crystal & symmetry & theory & energy of mixing from Ba3SiS4O and Ba3SiSe4O in the R3m structure [meV/atom] \\
\hline
Ba$_3$SiSe$_2$S$_2$O & No. 8 & DFT-LDA & -4.127 \\